Formula & Method & Remark & Dissociation energy at 0 K [eV] \\
\hline
unimolecular decomposition VO$_2$F⁻ → F + VO$_2$⁻ in vacuum & ωB97M-V//ωB97X-D3(BJ) & not checked against measurements; unsure, as CCSD(T) disagrees & 6.55 \\
reaction Pt(OH)⁺(g) → Pt⁺(g) + OH(g) & ωB97M-V//ωB97X-D3(BJ) & not checked against measurements & 2.52 \\
gas-phase unimolecular decomposition of the SnF$_3$(NH$_2$) cation to the SnF$_3$ cation and neutral NH$_2$ & ωB97M-V//ωB97X-D3(BJ) & not checked against measurements & 2.76 \\
gas-phase dissociation Mo(NtBu)2(NMe2)⁺ → Mo(NtBu)2⁺ + NMe2 & ωB97M-V//ωB97X-D3(BJ) & not checked against measurements & 3.40 \\
gas-phase reaction AlH(PH$_3$)⁻ → Al(PH$_3$) + H⁻ & ωB97M-V//ωB97X-D3(BJ) & not checked against measurements & 2.45 \\
gas-phase dissociation SbPhCl2⁻ → SbCl2 + Ph⁻ & ωB97M-V//ωB97X-D3(BJ) & not checked against measurements & 3.51 \\
Br loss from PtBr$_2$⁺ to give PtBr⁺ in the gas phase & ωB97M-V//ωB97X-D3(BJ) & not checked against measurements; a ground state's spin is unsure & 1.99 \\
gas-phase dissociation GaMe2Cl⁻ → GaMeCl⁻ + CH3 & ωB97M-V//ωB97X-D3(BJ) & not checked against measurements & 1.69 \\